When VO4Se [No. 14] is calculated with HSE06 (remark: the magnetic order is undecided), the largest site-resolved magnetic moment is 0.69 μ_B and the saturation magnetic polarisation J_s is 0.00 T.
We ran r2SCAN on lammerite (Cu3As2O8) [No. 14] and found that its largest site-resolved magnetic moment is 0.68 μ_B, its saturation magnetic polarisation J_s is 0.00 T and its energetic preference for ferromagnetism over the lowest-lying alternative ordering is -16 meV per magnetic atom.